First-principles data

When 4H-SiC (space group P6₃mc) with 1.56% of the C atoms replaced by Ge (7.6×10²⁰ cm⁻³) (uncharged dopants in a regular array, each on a quasi-cubic site next to 4 silicon atoms, r2SCAN lattice as before doping, 3m symmetry at the dopant, SOC ignored) is calculated with HSE06 on r2SCAN geometries (remark: not checked against measurements; another form is close in energy, and other methods may prefer it), the number of free charge carriers in the host bands per impurity atom is 0.00 and the energy separation of filled and empty bands in the doped crystal at the calculated k-points is 2.639 eV.
We ran DFT (r2SCAN) on C-doped Ge (Fd-3m, 2.0×10²⁰ cm⁻³, 0.463 at.% substitutional C) (neutral dopants arranged periodically, fixed undoped r2SCAN cell, without spin-orbit interaction, E_c evaluated at L) (remark: not checked against measurements) and found that its number of free charge carriers in the host bands per impurity atom is 0.00.